Simulation summary

| crystal | symmetry | system | theory | remark | direction-averaged hole mass mh (harmonic mean) [m0] |
|---|---|---|---|---|---|
| ordered AgIn0.5Ga0.5O2 | P-3m1, no. 164 | - | DFT-LDA | - | 1.262 |
| C8H6N2O2S4 | P-1, no. 2 | at a pressure of 1.5 GPa | r2SCAN+D3(BJ) | - | 0.613 |
| N1 O2 | P-1, no. 2 | at a pressure of 6 GPa | DFT-LDA | - | 1.080 |
| ZrP2O6H2 | P-3m1 | +1.6% biaxial strain in the (0001) plane | HLE17 | doubtful | 2.490 |